{"compound": "AuNiTi4", "space_group": "P4/mmm", "method": "GGA-PBEsol", "density of states within about 0.2 eV of the Fermi energy [states/eV per atom]": 0.683, "VRH shear modulus G [GPa]": 59.73, "aggregate Young's modulus Y (VRH) [GPa]": 158.4, "elastic stiffness constant C11 [GPa]": 238.1, "elastic stiffness constant C12 [GPa]": 87.73, "elastic stiffness constant C13 [GPa]": 133.4}